Simulation summary

r²SCAN run on Ir (space group #225), (111) cleavage through a layer of substitutional Rh on Ir sites, rhodium sheet concentration 3.91/nm², equivalent to 1 in every 4 primitive planar cells, neutral supercell, split at an interlayer distance of 2.22 Å (remark: not checked against measurements) finished: relaxed W_sep (total for the two surfaces) = 5.02 J m⁻²
r²SCAN run on TaN (space group #225), cleavage fracture on (110) planes, cleavage plane bisecting an atomic layer, N and Ta terminations on the two sides (remark: not checked against measurements; in r2SCAN the structure is unstable, or nearly so, even before it's strained; may depend on the slab's thickness; r2SCAN probably overstates the clean faces' magnetism; the clean faces are a reconstruction, which may need heat to form; the slab may have begun to change phase, so it may depend on the thickness; the slab has begun to turn into another phase) finished: relaxed cleavage energy (sum over both faces, 1×1 cell) = 2.22 J m⁻²